Crystal; Space group; Theory; Remark; Elastic constant C44 [GPa]; Poisson's ratio (Hill average); Longitudinal speed of sound in a polycrystal [km/s]; Transverse speed of sound in a polycrystal [km/s]; Elastic Debye temperature [K]
NpPt2Ge2; I4/mmm; MACE-MPA-0 (machine-learned potential); not the ground state; 38.89; 0.401; 3.333; 1.358; 172.8
MgSc2Sn2; P4/mbm; SevenNet-l3i5 (machine-learned potential); -; 33.71; 0.300; 4.399; 2.351; 272.6
NbMn8Ni3; P3m1; SevenNet-l3i5 (machine-learned potential); -; 71.72; 0.365; 6.542; 3.012; 445.7
RaSnF6; R-3; PET-MAD-S 1.6+D3(BJ) (machine-learned potential); -; 11.59; 0.294; 3.460; 1.870; 251.0